Computed values

Y2Rh2PbSi in Imma, #74 by r2SCAN+SOC => density of states within about 0.4 eV of the Fermi level 0.649 states/eV per atom, energy of mixing from YRhSi and YRhPb in the P4/nmm structure 56.28 meV/atom